Within SevenNet-0 (machine-learned potential), PbTi2NbO6 [R32] is found to have a cell volume per atom of 12 A^3/atom.
Within DFT (PBEsol), CuRh2O4 [Fd-3m] (+0.75% uniaxial strain along [110]) is found to have a volumetric mass density of 7.263 g/cc, an average nearest-neighbor distance of 2.006 Å, a d_min(Rh–first shell) of 2.031 Å and a longest Rh–neighbour distance in the first coordination sphere of 2.032 Å.
Within DFT (PBEsol), FeCrB7C [Pm] is found to have a cell volume per atom of 7 A^3/atom.
Within DFT-LDA, Hf2Si2SO7 [Cm] (remark: doubtful: it includes the strain energy of another functional's geometry) is found to have an E_form of -3.2 eV per atom.
Within WC, ordered In0.5Al0.5P0.5Sb0.5 [Pmm2] ((010) in-plane biaxial strain of -0.75%) is found to have a calculated lowest direct band-gap energy E_dir of 0.170 eV.
ordered PbCd1.5Zn0.5Se3 [P4/mmm] was studied in PET-OMAD-S (machine-learned potential), where its cell volume per atom equals 24 A^3/atom.
ordered MgHf0.5Zr0.5O3 [P4/mmm] was studied in MACE-MPA-0 (machine-learned potential), where its shear modulus (VRH average) equals 56.41 GPa, its Young's modulus E in the Hill approximation equals 153.0 GPa, its c11 equals 251.0 GPa, its c12 equals 188.8 GPa, its c13 equals 93.40 GPa and its c33 equals 346.5 GPa.
ordered TiSSe0.25Te0.75 [Pm] was studied in HSE06 hybrid DFT, where its calculated electronic band gap equals 0.0 eV.
Within SevenNet-l3i5 (machine-learned potential), trigonal YOF (relaxed from C2/m) is found to have a ΔE relative to P4/nmm of -8.95 meV per atom.
SiPbN2F2 [Cmmm] was studied in DFT (PBEsol) (remark: doubtful), where its N(E) within ~0.2 eV of E_F equals 0.167 states/eV per atom.
Ge2BiSb3Te8 [Cm] (-2.4% axial strain in the [100] direction) was studied in AM05 (remark: doubtful: the gap is so narrow that the bands may be crossed or inverted), where its calculated electronic band gap equals 0.0 eV.
Within DFT (PBEsol), Li2SbNbO6 [P4/m] is found to have an E_form of -2.1 eV per atom.
ordered SnS1.25Se0.75 [R3m] (-2.25% axial strain in the [1-100] direction) was studied in DFT (PBEsol), where its CBM effective mass equals 0.33 mₑ.
Within PBE+D3(BJ), WSnS3Se [Pm] is found to have a volumetric mass density of 6.250 g/cc, an average nearest-neighbor distance of 2.464 Å, a lattice parameter along the a axis of 6.413 Å, a cell length b of 3.348 Å, a c-axis lattice parameter of 11.82 Å and a ∠(a, c) of the conventional cell of 90.20 degrees.
Within r2SCAN+rVV10, CuPb3O4 [Fmm2] is found to have a hole eff. mass (directional harmonic avg.) of 3.434 mₑ and a largest atomic spin magnetic moment of 0.552 μ_B.
ordered Ta0.2Nb0.8P [P-6m2] was studied in DFT (PBE), where its cell volume per atom equals 16 A^3/atom.